{"compound": "Ru2Si3 (ruthenium silicide)", "space_group": "Pbcn", "system": "P_Si, Wyckoff position 8d at (0.07, 0.21, 0.94)", "method": "HSE06 hybrid DFT", "remark": "further charges may be stable", "(+1/0) thermodynamic transition level above the valence band edge [eV]": 1.09, "(+1/0) thermodynamic transition level below the conduction band edge [eV]": 0.00}
{"compound": "BaZnPF", "space_group": "P4/nmm", "system": "O_P", "method": "r2SCAN with HSE06 band edges", "(+1/0) thermodynamic transition level above the valence band edge [eV]": 1.21, "(+1/0) thermodynamic transition level below the conduction band edge [eV]": 0.01}
{"compound": "double perovskite Sr2InTaO6", "system": "Sr_In", "method": "r2SCAN with HSE06 band edges", "remark": "further charges may be stable", "(0/-1) thermodynamic transition level above the valence band edge [eV]": 1.13, "(0/-1) thermodynamic transition level below the conduction band edge [eV]": 4.72}
{"compound": "ordered In0.75Ga0.25N", "space_group": "Cm", "system": "H_i", "method": "DD-RSH-CAM", "(+1/0) thermodynamic transition level above the valence band edge [eV]": 0.98, "(+1/0) thermodynamic transition level below the conduction band edge [eV]": 0.00}
{"compound": "ordered In0.25Ga0.75N", "space_group": "P-43m", "system": "V_In", "method": "HSE06 hybrid DFT", "(0/-1) thermodynamic transition level above the valence band edge [eV]": 1.49, "(0/-1) thermodynamic transition level below the conduction band edge [eV]": 0.65, "(-1/-2) thermodynamic transition level above the valence band edge [eV]": 1.99, "(-1/-2) thermodynamic transition level below the conduction band edge [eV]": 0.15}
{"compound": "Bi2Mo3O12", "space_group": "P21/c", "system": "N on O's site, site 4e at 0.38 0.21 0.43", "method": "r2SCAN with HSE06 band edges", "remark": "further charges may be stable", "(+3/-1) thermodynamic transition level above the valence band edge [eV]": 1.34, "(+3/-1) thermodynamic transition level below the conduction band edge [eV]": 2.34}
{"compound": "Ba2CaAl2P4 (barium calcium aluminum phosphide)", "space_group": "C2/m", "system": "C_P, 4i site at (0.21, 0, 0.17)", "method": "r2SCAN+rVV10 with HSE06 band edges", "(0/-1) thermodynamic transition level above the valence band edge [eV]": 0.04, "(0/-1) thermodynamic transition level below the conduction band edge [eV]": 0.97}
{"compound": "BaPr2Sc2O7 (barium praseodymium scandium oxide)", "space_group": "P42/mnm", "system": "V_Ba", "method": "DD-RSH-CAM", "remark": "further charges may be stable; 4f levels left out", "(+2/+1) thermodynamic transition level above the valence band edge [eV]": 0.68, "(+2/+1) thermodynamic transition level below the conduction band edge [eV]": 5.72, "(+1/-1) thermodynamic transition level above the valence band edge [eV]": 1.08, "(+1/-1) thermodynamic transition level below the conduction band edge [eV]": 5.32, "(-1/-2) thermodynamic transition level above the valence band edge [eV]": 1.93, "(-1/-2) thermodynamic transition level below the conduction band edge [eV]": 4.47}
{"compound": "θ-Al2O3", "space_group": "C2/m", "system": "V_O", "method": "r2SCAN meta-GGA", "(+2/0) thermodynamic transition level above the valence band edge [eV]": 2.42, "(0/-1) thermodynamic transition level above the valence band edge [eV]": 5.64}
{"compound": "rutile GeO2", "system": "N_O-Al_Ge pair", "method": "HSE06 hybrid DFT", "(-1/-2) thermodynamic transition level above the valence band edge [eV]": 3.04, "(-1/-2) thermodynamic transition level below the conduction band edge [eV]": 0.70}
{"compound": "beta-AgVO3", "space_group": "Cm", "system": "O vacancy, site 2a at 0.43 0 0.85", "method": "r2SCAN with HSE06 band edges", "(+2/+1) thermodynamic transition level above the valence band edge [eV]": 1.45, "(+2/+1) thermodynamic transition level below the conduction band edge [eV]": 1.40, "(+1/-1) thermodynamic transition level above the valence band edge [eV]": 2.27, "(+1/-1) thermodynamic transition level below the conduction band edge [eV]": 0.58}
{"compound": "normal spinel Mg2TiO4", "system": "N_O", "method": "r2SCAN with HSE06 band edges", "(+1/0) thermodynamic transition level above the valence band edge [eV]": 1.86, "(+1/0) thermodynamic transition level below the conduction band edge [eV]": 4.44, "(0/-1) thermodynamic transition level above the valence band edge [eV]": 2.82, "(0/-1) thermodynamic transition level below the conduction band edge [eV]": 3.48}
{"compound": "hexagonal WSi2", "space_group": "P6222", "system": "B on Si's site", "method": "HSE06 hybrid DFT", "(0/-1) thermodynamic transition level above the valence band edge [eV]": 0.00, "(0/-1) thermodynamic transition level below the conduction band edge [eV]": 0.44}
{"compound": "HfZrO4", "space_group": "Pc", "system": "F on O's site next to Ga on Hf's site, an ordered alloy", "method": "r2SCAN meta-GGA", "remark": "the host may rearrange around F_O–Ga_Hf(-2)", "(0/-2) thermodynamic transition level above the valence band edge [eV]": 4.19}
{"compound": "MgCuAs (magnesium copper arsenide)", "space_group": "P4/nmm", "system": "V_Cu", "method": "HSE06 hybrid DFT", "(0/-1) thermodynamic transition level above the valence band edge [eV]": 0.00, "(0/-1) thermodynamic transition level below the conduction band edge [eV]": 0.23}
{"compound": "Li8N2Te", "space_group": "I41md", "system": "Te_N", "method": "r2SCAN with HSE06 band edges", "remark": "further charges may be stable", "(+1/0) thermodynamic transition level above the valence band edge [eV]": 3.36, "(+1/0) thermodynamic transition level below the conduction band edge [eV]": 0.03}
{"compound": "monoclinic ZrO2", "space_group": "P21/c", "system": "Ga on Zr's site next to Ta on Zr's site", "method": "HSE06 hybrid DFT", "(+1/0) thermodynamic transition level above the valence band edge [eV]": 0.55, "(+1/0) thermodynamic transition level below the conduction band edge [eV]": 4.65, "(0/-1) thermodynamic transition level above the valence band edge [eV]": 4.81, "(0/-1) thermodynamic transition level below the conduction band edge [eV]": 0.40}
{"compound": "ZnAlSbTe", "space_group": "R3m", "system": "Li_Zn", "method": "r2SCAN+rVV10 with HSE06 band edges", "(0/-1) thermodynamic transition level above the valence band edge [eV]": 0.05, "(0/-1) thermodynamic transition level below the conduction band edge [eV]": 2.00}
{"compound": "ordered Hg0.5Cd0.5Te", "space_group": "P3m1", "system": "Li_Hg", "method": "r2SCAN+rVV10 with HSE06 band edges", "(0/-1) thermodynamic transition level above the valence band edge [eV]": 0.04, "(0/-1) thermodynamic transition level below the conduction band edge [eV]": 0.57}
{"compound": "Y2(CN2)3", "space_group": "R-3c", "system": "Mg_Y", "method": "DD-RSH-CAM", "remark": "further charges may be stable", "(0/-1) thermodynamic transition level above the valence band edge [eV]": 1.64, "(0/-1) thermodynamic transition level below the conduction band edge [eV]": 5.10}
{"compound": "2H-WS2", "space_group": "P63/mmc", "system": "Na_i", "method": "HSE06 hybrid DFT", "(+1/0) thermodynamic transition level above the valence band edge [eV]": 1.51, "(+1/0) thermodynamic transition level below the conduction band edge [eV]": 0.08}
{"compound": "PrHo3S6 (praseodymium holmium sulfide)", "space_group": "P21/m", "system": "Mn_Ho, Wyckoff 2e, x = 0.16, y = 0.25, z = 0.59", "method": "HSE06 hybrid DFT", "remark": "4f levels left out", "(+1/0) thermodynamic transition level above the valence band edge [eV]": 0.11, "(+1/0) thermodynamic transition level below the conduction band edge [eV]": 1.68, "(0/-1) thermodynamic transition level above the valence band edge [eV]": 0.24, "(0/-1) thermodynamic transition level below the conduction band edge [eV]": 1.55}
{"compound": "Mg2Si2AsP3", "space_group": "C2", "system": "Nb_Si", "method": "HSE06 hybrid DFT", "(+1/0) thermodynamic transition level above the valence band edge [eV]": 0.85, "(+1/0) thermodynamic transition level below the conduction band edge [eV]": 1.08, "(0/-1) thermodynamic transition level above the valence band edge [eV]": 1.85, "(0/-1) thermodynamic transition level below the conduction band edge [eV]": 0.08}
{"compound": "ordered Cd0.5Zn0.5Se", "space_group": "Pmn21", "system": "Se_Cd", "method": "r2SCAN+rVV10 with HSE06 band edges", "remark": "further charges may be stable", "(+2/+1) thermodynamic transition level above the valence band edge [eV]": 0.10, "(+2/+1) thermodynamic transition level below the conduction band edge [eV]": 1.75, "(+1/0) thermodynamic transition level above the valence band edge [eV]": 0.35, "(+1/0) thermodynamic transition level below the conduction band edge [eV]": 1.50, "(0/-2) thermodynamic transition level above the valence band edge [eV]": 1.52, "(0/-2) thermodynamic transition level below the conduction band edge [eV]": 0.32}
{"compound": "Ge3F8", "space_group": "P21/c", "system": "O_F, Wyckoff 4e, x = 0.02, y = 0.56, z = 0.36", "method": "r2SCAN+rVV10 with HSE06 band edges", "(0/-1) thermodynamic transition level above the valence band edge [eV]": 2.38, "(0/-1) thermodynamic transition level below the conduction band edge [eV]": 3.50}
{"compound": "chalcopyrite MgSiP2", "system": "V_Mg", "method": "HSE06 hybrid DFT", "(+4/+3) thermodynamic transition level above the valence band edge [eV]": 0.33, "(+4/+3) thermodynamic transition level below the conduction band edge [eV]": 1.68, "(+3/+2) thermodynamic transition level above the valence band edge [eV]": 0.40, "(+3/+2) thermodynamic transition level below the conduction band edge [eV]": 1.60, "(-1/-2) thermodynamic transition level above the valence band edge [eV]": 1.02, "(-1/-2) thermodynamic transition level below the conduction band edge [eV]": 0.98}
{"compound": "KLiYF5 (potassium lithium yttrium fluoride)", "space_group": "P21/c", "system": "Y_Li", "method": "r2SCAN with HSE06 band edges", "(+2/+1) thermodynamic transition level above the valence band edge [eV]": 7.22, "(+2/+1) thermodynamic transition level below the conduction band edge [eV]": 2.34, "(+1/0) thermodynamic transition level above the valence band edge [eV]": 7.95, "(+1/0) thermodynamic transition level below the conduction band edge [eV]": 1.62, "(0/-1) thermodynamic transition level above the valence band edge [eV]": 8.76, "(0/-1) thermodynamic transition level below the conduction band edge [eV]": 0.80}
{"compound": "C", "space_group": "Fd-3m", "system": "Ge_C-Al_C pair", "method": "HSE06 hybrid DFT", "(+1/0) thermodynamic transition level above the valence band edge [eV]": 2.52, "(+1/0) thermodynamic transition level below the conduction band edge [eV]": 2.79, "(0/-1) thermodynamic transition level above the valence band edge [eV]": 3.08, "(0/-1) thermodynamic transition level below the conduction band edge [eV]": 2.23}
{"compound": "zinc-blende GaAs", "space_group": "F-43m", "system": "Cu on Ga's site next to Sn on Ga's site", "method": "r2SCAN meta-GGA", "(0/-1) thermodynamic transition level above the valence band edge [eV]": 0.20}
{"compound": "Na2Ba2UO2S4", "space_group": "P-1", "system": "N_O", "method": "DD-RSH-CAM", "remark": "further charges may be stable", "(0/-1) thermodynamic transition level above the valence band edge [eV]": 0.91, "(0/-1) thermodynamic transition level below the conduction band edge [eV]": 2.75}
{"compound": "aragonite-type BaCO3", "system": "Ba_i", "method": "HSE06 hybrid DFT", "remark": "further charges may be stable", "(+2/0) thermodynamic transition level above the valence band edge [eV]": 4.94, "(+2/0) thermodynamic transition level below the conduction band edge [eV]": 1.33}
{"compound": "CaAg2SiSe4", "space_group": "I222", "system": "F on Se's site", "method": "r2SCAN+rVV10 with HSE06 band edges", "(+1/-1) thermodynamic transition level above the valence band edge [eV]": 0.22, "(+1/-1) thermodynamic transition level below the conduction band edge [eV]": 0.59}